DFT results

## amorphous InGaZnO4, O atom (neighbours Ga at 1.86 Å (which has 4 O), Zn at 1.91 Å (4 O), Ga at 1.93 Å (5 O); 2.43 Å from the defect) at interstitial H (charge 0; as H on metal; nearest metals Zn at 1.8 Å, Zn at 2.4 Å, Ga at 2.4 Å, In at 2.5 Å and In at 2.9 Å)
r2SCAN results
remark: a learned potential made the glass; this form is never the stable one in HSE06
site-projected s spin magnetisation (PAW sphere): 0.003 electrons
p spin population ρ_p inside the atom's PAW sphere: 0.080 electrons